{"formula": "La2Ni4CoSi3", "sg": "P-4m2", "xc": "SevenNet-l3i5 (machine-learned potential)", "bulk modulus K [GPa]": 115}